Q: What does PBEsol ΔSCF on r2SCAN geometries give for the O–Mg complex (O_N–Mg_Ga) in wurtzite gallium nitride (charge 0, atom: N with 3 Ga at 1.91 to 1.92 Å and 1 Mg at 2.01 Å, 2.0 Å from the defect) (remark: such values missed their lab check)?
A: The N 1s binding energy shift with respect to the pristine bulk is -0.64 eV.

Task: estimate the LAK on r2SCAN geometries result for an O atom (bonded to 4 In; 2.32 Å from the defect) at an O vacancy holding two H (charge 0; as two H on metals; the missing O was bonded to 3 In; nearest metals In at 1.9 Å, In at 2.1 Å, In at 2.1 Å, In at 3.7 Å and In at 3.7 Å) in indium gallium oxide (amorphous, 3 In per 1 Ga) (remark: such values missed their lab check; a learned potential made the glass).
Answer: electric quadrupole coupling constant C_Q of the O-17 nucleus -1.83 MHz

Task: estimate the r2SCAN result for a Zn atom (bonded to 3 O; to 4 O without the defect; 1.75 Å from the defect) at an O vacancy (charge 0; the missing O was bonded to 1 In, 1 Ga and 2 Zn; nearest metals In at 1.6 Å, Zn at 1.8 Å, Ga at 2.3 Å, Zn at 2.8 Å and Ga at 3.4 Å) in a-InGaZnO4 model prepared by cooling at 270 K/ps (remark: such values missed their lab check; a learned potential made the glass).
Answer: ⁶⁷Zn C_Q -23.4 MHz and asymmetry parameter η of the electric field gradient tensor 0.26

Q: What does PBEsol ΔSCF on r2SCAN+rVV10 geometries give for a Cl atom (in CH3AlCl; bonded to Al; accepting an H bond from O) of reacted AlMe2Cl (split into CH3AlCl (on O) and CH3 (on Si)) on dried amorphous SiO2, with strained, exposed Si and 1.4 free OH per nm² (coverage 0.69 per nm²) (remark: not checked against measurements; one small patch, and a learned potential made the glass; the surface is metastable, as it has a lower form; other products may be lower)?
A: The core-level Cl 2p3/2 binding-energy shift (relative to Cl bonded to Al in gaseous AlMe2Cl) is 0.21 eV.

Q: What does rev-vdW-DF2//r2SCAN+rVV10 give for the reaction [C6H4S]H* + RuO4 → [C6H4S]ORuO2(OH)* at a full inhibitor layer of benzenethiol (bound by PhSH → C6H5S* + ½ H2; 5.4 per nm²) on bare copper(111) (slab cell with a surface area of 1.48 nm²) (remark: not checked against measurements; the adsorbed precursor is ionized, so this holds only at about one per cell)?
A: The energy barrier with respect to the adsorbed state is 0.91 eV.

Q: What does RPBE ΔSCF on r2SCAN+rVV10 geometries give for a surface Mo atom (bonded to O and 10 Mo, and to 2 C of the adsorbate; 1.1 Å below the adsorbate-free surface's top heavy atom; one of 2 alike) beside intact adsorbed 3-hexyne on Mo(110), with half a layer of O in threefold hollows (2×1) (coverage 0.89 per nm²) (remark: its lab check passed, but had no case like this; a bond of the surface opens)?
A: The Mo 3d5/2 binding energy (referenced to the Fermi level, calibrated to one measured line) is 228.15 eV and the Mo 3d5/2 CLS relative to the substrate component is 0.26 eV.

Task: estimate the r2SCAN+rVV10 result for EtSH adsorbed on amorphous Si3N4 with 4.3 NH2 and 4.3 NH per nm² (non-dissociative adsorption, θ = 0.86 nm⁻²) (remark: one small patch, and a learned potential made the glass; the surface is metastable, as it has a lower form).
Answer: net atoms-in-molecules (Bader) charge on the adsorbate -0.03 e and adsorption-induced vacuum level shift 0.21 eV

Task: estimate the rev-vdW-DF2 result for C2H5 adsorbed on Co(0001) (remark: this method missed its lab check).
Answer: formation energy referenced to gas-phase CH4 and H2 1.00 eV

Task: estimate the PBE0-D3(BJ)//ωB97X-D3(BJ) result for the gas-phase dissociation CoI3 → CoI2 + I (remark: not checked against measurements).
Answer: bond dissociation energy (BDE) at 0 K 1.01 eV

Q: What does r2SCAN+rVV10 give for initially bare monoclinic HfO2(-111), after replacing 3.1 O per nm² by 2 Br each (1.31 nm² cell)?
A: The no. of broken back bonds (whole cell) is 0.0.

Q: What does transition-state theory on r2SCAN+rVV10 give for the reaction Si-H* + MoOF4 → Si-F* + MoHOF3 on Si(100) (2×1) reconstructed surface with every dimer atom capped by one H (supercell area 1.18 nm², p_gas = 10 Pa) (remark: this method missed its lab check on sticking probabilities; an electron probably moves on adsorption)?
A: The log10(net TOF / s⁻¹) at 150 °C, without competing reactions is -5.3, the log10(net TOF / s⁻¹) at 250 °C, without competing reactions is -4.2, the log10(net TOF / s⁻¹) at 350 °C, without competing reactions is -3.5 and the log10(net TOF / s⁻¹) at 450 °C, without competing reactions is -2.9.

Task: estimate the LAK on r2SCAN geometries result for a Ga atom (bonded to 4 O at 1.82 to 1.93 Å) in amorphous indium gallium zinc oxide with an atomic ratio of In:Ga:Zn = 5:1:6 (no defects, quench #1) (remark: such values missed their lab check; a learned potential made the glass).
Answer: ⁷¹Ga C_Q 18.2 MHz